DFT results

MoNi4 in I4/m by LDA → density of states within about 0.2 eV of the Fermi energy 0.986 states/eV per atom
Sn4PbSeTe4 in R3m by r2SCAN+rVV10 → enthalpy of formation -0.4 eV per atom
V₂O in P-3m1 by LDA → atomic volume 10 A^3/atom
Au₂Nb₃Ta in Amm2 by MS-PBEl → atomic volume 17 A^3/atom
In₂AuAgZr₈ in C2/m, under biaxial strain of +3% in the (001) plane, other dimensions fixed by optB86b-vdW → density of states within about 0.4 eV of the Fermi energy 1.037 states/eV per atom
Zn₂Pb₃Se₅ in C2/m by PBEsol → density ρ 7.164 g/cm^3, mean distance to the closest neighbouring atom 2.570 Å, lattice constant a 15.45 Å, unit-cell edge length b 4.230 Å, unit cell dimension c 10.27 Å, interaxial angle β in the conventional cell 127.6 deg
Bi₃PdZr₂ in P-4m2 by HSE06 (remark: without LO-TO splitting) → top zone-centre optical mode 168 cm^-1
Zn₂STe in P3m1 by Stillinger-Weber (force field) (remark: without LO-TO splitting) → top zone-centre optical mode 439 cm^-1
NiIr₂La₂ in Immm, +1.5% (001) biaxial strain by r2SCAN+rVV10 → density of states within about 0.2 eV of the Fermi energy 0.458 states/eV per atom, strain energy Es 6.432 meV per atom, mean in-plane stress (negative in compression) 3.247 GPa
AlZnCuNi in F-43m by HSE06 → density of states within about 0.2 eV of the Fermi energy 0.255 states/eV per atom, mean Fermi speed 12.12 10⁵ m/s, G_VRH 54.14 GPa, modulus of elasticity (Hill average) 143.7 GPa, C11 165.1 GPa, C12 125.6 GPa
RhAlMo₂ in I4/mmm by r2SCAN+rVV10 → atomic volume 15 A^3/atom
LN-type zinc tin trioxide, +2% (11-20) biaxial strain by PBEsol (remark: without LO-TO splitting) → top zone-centre optical mode 649 cm^-1